Calculated properties

1. hexagonal ZnScGe in P6<sub>3</sub>/mmc, #194, Sb<sub>Ge</sub> center, 1/12 substitution: r²SCAN density of states within about 0.4 eV of the Fermi level 0.254 states/eV per atom
2. Sc3SeS2 in Immm: SevenNet-0 (machine-learned potential) formation energy -1.80 eV per atom
3. trigonal InMnCsCl<sub>6</sub> in P312, #149: r2SCAN+rVV10 magnetic moment 0.56 μB per atom
4. FrMnSb in P4/nmm, P substituting for Sb, 1 in 8: r²SCAN lattice constant a 4.710 Å, lattice constant c 9.497 Å, mean distance from the doped site to its 4 nearest neighbours 2.526 Å, change in volume per atom -2.182 %
5. triclinic ordered Mg<sub>0.75</sub>Zn<sub>0.25</sub>Ga in P-1, #2: r²SCAN lattice constant a 3.097 Å, lattice constant b 5.520 Å, lattice constant c 9.247 Å
6. Sc4As3S in Cmmm, neutral S vacancy, 32-atom cell: HISS density of states within about 0.4 eV of the Fermi level 0.223 states/eV per atom
7. EuCo2P2 in I4/mmm, no. 139: HSE06 magnetic moment 1.75 μB per atom
8. BaInVF6 in P3m1, neutral He interstitial, 27-atom cell: r2SCAN0 calculated widest gap near the Fermi level 4.109 eV, calculated gap between filled and empty levels 4.109 eV, net spin moment of the cell 6 μB, largest spin moment on one atom 1.866 μB
9. tetragonal FeRu<sub>2</sub>Nb in P4/mmm, #123, (110)-oriented surface, 8.8-Å-thick slab: mBEEF density of states within about 0.2 eV of the Fermi level 0.725 states/eV per atom, spin polarisation near the Fermi level -9.76 %, largest spin moment on one atom 3.339 μB
10. orthorhombic ordered Mg<sub>0.4</sub>Cd<sub>0.2</sub>Zn<sub>0.4</sub>Se in Imm2, #44, (100)-oriented surface, 8.2-Å-thick slab: MACE-MPA-0 (machine-learned potential) surface energy 0.34 J/m²
11. CdGa2GeN4 in I-42m: MACE-MPA-0+D3(BJ) (machine-learned potential) volume 12.4 Å³ per atom
12. monoclinic ordered In<sub>0.25</sub>Ga<sub>0.75</sub>S in Cm, #8: rev-vdW-DF2 formation energy -0.69 eV per atom